DFT results

Q: What does r2SCAN give for the BCoMo(001) surface (space group Pnma) (nonmagnetic calculation)?
A: The specific surface energy is 3.7 J/m².

Q: What does r2SCAN give for the (301) surface of Rh4Pd5 (space group I4/mmm)?
A: The specific surface energy is 1.8 J/m².

Task: estimate the r2SCAN result for the HfOZr$_{4}$(001) surface (space group C2/c).
Answer: specific surface energy 2.1 J/m²

Q: What does r2SCAN give for the SbTl(21$\bar{3}$0) surface (space group P6$_{3}$mc)?
A: The specific surface energy is 0.2 J/m².

Task: estimate the r2SCAN result for the N$_{4}$SiTa$_{3}$(210) surface (space group Pm$\bar{3}$m) (remark: perhaps lowered by a distortion).
Answer: specific surface energy 0.3 J/m²

Task: estimate the r2SCAN+rVV10 result for the AsSe$_{4}$Te(100) surface (space group C2/m).
Answer: specific surface energy 0.2 J/m²

Task: estimate the r2SCAN+rVV10 result for the CuO$_{2}$Rb$_{5}$S(201) surface (space group P4/mmm) (remark: may be polar).
Answer: specific surface energy 0.4 J/m²

Q: What does r2SCAN give for the BaO$_{6}$Sb$_{2}$(11$\bar{2}$2) surface (space group P$\bar{3}$1m)?
A: The specific surface energy is 0.9 J/m².

Q: What does r2SCAN give for the MnSSe$_{4}$Zn$_{4}$(152) surface (space group Imm2)?
A: The specific surface energy is 0.5 J/m².

Q: What does r2SCAN give for the CGaHf$_{3}$(130) surface (space group Cmcm)?
A: The specific surface energy is 2.0 J/m².

Task: estimate the r2SCAN result for the Co$_{2}$MgNi$_{2}$Y(001) surface (space group Imm2).
Answer: specific surface energy 1.8 J/m²

Q: What does r2SCAN give for the MgO$_{4}$PtZn(210) surface (space group P4$_{1}$22)?
A: The specific surface energy is 2.0 J/m².

Q: What does r2SCAN give for the (311) surface of GeSi7 (space group P-43m)?
A: The specific surface energy is 1.4 J/m².

Task: estimate the r2SCAN result for the Al$_{3}$BaSi(103) surface (space group I4mm).
Answer: specific surface energy 0.7 J/m²

Q: What does r2SCAN give for the LiN$_{3}$Zr$_{2}$(001) surface (space group Cmcm)?
A: The specific surface energy is 1.1 J/m².

Q: What does r2SCAN give for the Ag$_{8}$NdZn$_{4}$(111) surface (space group I4/mmm)?
A: The specific surface energy is 1.1 J/m².